Simulation summary

Within a collision-limit estimate on r2SCAN-D4//PBE0-D3(BJ), the gas-phase reaction YCl2 → YCl + Cl (remark: not checked against measurements) is found to have a log10 of an upper bound on the high-pressure rate constant in s⁻¹ (200 °C) of -40.2, a log10 of an upper bound on the high-pressure rate constant in s⁻¹ (300 °C) of -30.5 and a log10 of an upper bound on the high-pressure rate constant in s⁻¹ (400 °C) of -23.7. Within a collision-limit estimate on r2SCAN-D4//PBE0-D3(BJ), the gas-phase reaction [ZnI2]2 → 2 ZnI2 (remark: not checked against measurements) is found to have a log10 of an upper bound on the high-pressure rate constant in s⁻¹ (200 °C) of 7.7, a log10 of an upper bound on the high-pressure rate constant in s⁻¹ (300 °C) of 9.3 and a log10 of an upper bound on the high-pressure rate constant in s⁻¹ (400 °C) of 10.4. the gas-phase reaction SiEtF3 → SiF3 + Et was studied in a collision-limit estimate on PBE0-D3(BJ) (remark: not checked against measurements), where its log10 of an upper bound on the high-pressure rate constant in s⁻¹ (200 °C) equals -23.6, its log10 of an upper bound on the high-pressure rate constant in s⁻¹ (300 °C) equals -16.0 and its log10 of an upper bound on the high-pressure rate constant in s⁻¹ (400 °C) equals -10.8. Within a collision-limit estimate on PBE0-D3(BJ), the gas-phase reaction SiH4 → SiH3 + H (remark: not checked against measurements) is found to have a log10 of an upper bound on the high-pressure rate constant in s⁻¹ (200 °C) of -23.0, a log10 of an upper bound on the high-pressure rate constant in s⁻¹ (300 °C) of -16.0 and a log10 of an upper bound on the high-pressure rate constant in s⁻¹ (400 °C) of -11.0.